Calculated properties

At the HSE06 level, Cu₆Hg₃Sb₄S₁₂ in #146 shows a calculated minimum direct energy gap of 1.11 eV and a calculated energy gap including spin-orbit interaction of 1.09 eV.

According to HSE06, LaTa₃O₉ in #11 has a calculated minimum direct energy gap of 5.30 eV, a crystallographic density Dx of 7.12 g/cm^3 and a formation energy with respect to competing phases of 152 meV atom⁻¹.

According to HSEsol, Hg₃In₂Se₆ in #5 has a calculated minimum direct energy gap of 0.94 eV, a crystallographic density Dx of 7.04 g/cm^3 and a formation energy with respect to competing phases of 2 meV atom⁻¹.

At the HSE06 level, Ca₃AsP in #14 shows a calculated minimum direct energy gap of 1.47 eV.